Simulation summary

According to DFT-r2SCAN, hexagonal As1 Bi1 C2 Sc4 (P-6m2) has a mean interband ε2 from 800 to 2500 nm of 11.